Calculated properties

- elementary step CCCC* + * → CCC* + C* on Ru(10-15): optB88-vdW//rev-vdW-DF2 (remark: not checked against measurements) reaction energy E_rxn, non-interacting separate adsorbates -0.11 eV